| compound | space group | system | theory | remark | result |
|---|---|---|---|---|---|
| Bi2O(SeO3)(SeO4) | P-1 | (010) slab | HSE06, as a correction to r2SCAN+rVV10 | about 0.7 eV less on a face of like energy | ionization energy (HSE06) 8.27 eV; E_vac − E_CBM (HSE06, most stable face) 3.83 eV |
| YRhO3 | Pnma | (100) surface | HSE06, as a correction to r2SCAN+rVV10 | about 1.1 eV less on a face of like energy | ionization energy (HSE06) 5.67 eV; E_vac − E_CBM (HSE06, most stable face) 3.04 eV |
| SrSnF6(11-20) surface | R-3 | against: CdTe | HSE06, as a correction to r2SCAN+rVV10 | - | ionization energy (HSE06) 11.38 eV; electron affinity (EA) from the HSE06 hybrid functional 4.05 eV |
| CaLa2ZrO6(010) surface | P2_1/c | against: GaAs | HSE06, as a correction to r2SCAN | about 0.3 eV less on a face of like energy | ionization energy (HSE06) 6.65 eV; electron affinity (EA) from the HSE06 hybrid functional 0.50 eV |
| AlTi4Ge2AsO16(100) surface | Cmmm | - | HSE06, as a correction to r2SCAN+rVV10 | - | ionization energy (HSE06) 8.57 eV; E_vac − E_CBM (HSE06, most stable face) 5.66 eV |
| GdYGaAlO6(1-12) surface | P-1 | against: GaN | HSE06, as a correction to r2SCAN | - | ionization energy (HSE06) 7.94 eV; electron affinity (EA) from the HSE06 hybrid functional 1.09 eV |
| Nb2O3(SO4)2(0001) surface | R32 | - | HSE06, with the vacuum from r2SCAN+rVV10 | - | ionization energy (HSE06) 10.59 eV; E_vac − E_CBM (HSE06, most stable face) 6.83 eV |
| BiTa6O10(AsO4)5 | P-4 | (001) surface | HSE06, as a correction to r2SCAN+rVV10 | - | ionization energy (HSE06) 10.73 eV; E_vac − E_CBM (HSE06, most stable face) 7.67 eV |
| PbCd7Cl12F6 | P312 | (0001) surface | HSE06, as a correction to r2SCAN | - | ionization energy (HSE06) 9.02 eV; electron affinity (EA) from the HSE06 hybrid functional 6.04 eV |
| PbZn(BO3)2 | R-3 | (10-14) surface, atoms: relaxed in HSE06 | HSE06, as a correction to r2SCAN+rVV10 | - | ionization energy (HSE06) 8.57 eV; electron affinity (EA) from the HSE06 hybrid functional 5.56 eV |
| LaHfTaO6(210) surface | Pna2_1 | against: SiC | HSE06, as a correction to r2SCAN | about 0.6 eV more on a face of like energy | ionization energy (HSE06) 7.14 eV; electron affinity (EA) from the HSE06 hybrid functional 1.38 eV |
| PbUO4(100) surface | Pbcm | atoms: as cut | HSE06, as a correction to r2SCAN+rVV10 | - | ionization energy (HSE06) 3.75 eV; electron affinity (EA) from the HSE06 hybrid functional 0.62 eV |
| PbPr6O4(PO4)4(010) surface | P-1 | against: InP | HSE06, as a correction to r2SCAN | about 1.6 eV less on a face of like energy; a learned potential puts a cut that couldn't be used 0.09 J/m² lower; 4f levels left out | ionization energy (HSE06) 8.47 eV |
| ordered Ge0.125Si0.875C(11-20) surface | P6_3mc | against: water | HSE06, as a correction to r2SCAN+rVV10 | - | ionization energy (HSE06) 6.35 eV; electron affinity (EA) from the HSE06 hybrid functional 3.25 eV |
| Tl3LuInAlCl18(001) surface | P2_12_12 | - | HSE06, as a correction to r2SCAN+rVV10 | - | ionization energy (HSE06) 9.24 eV |
| BaCdSiSe4 | I222 | (010) surface | HSE06, as a correction to r2SCAN+rVV10 | - | ionization energy (HSE06) 6.20 eV; electron affinity (EA) from the HSE06 hybrid functional 3.35 eV |